Computed values

TeSe2 (R-3m); PBE0-1/3; calculated direct band gap 1.112 eV
CuPt-ordered Ga2PAs (R3m); GW (G0W0@PBE); calculated direct band gap 1.823 eV; vs experimental value: GaP0.5As0.5 (alloy, F-43m): smallest direct gap = 2.04 eV (polycrystal, 1e+17 carriers per cm³, 300 K, electroreflectance)
C3F3BrN2S3 (P21/m), on the lattice of C3H3BrN2S3; PBEsol0; calculated direct band gap 3.024 eV
C12H14N4O6Zn (P-1), at 1 GPa; rVV10; calculated direct band gap 2.423 eV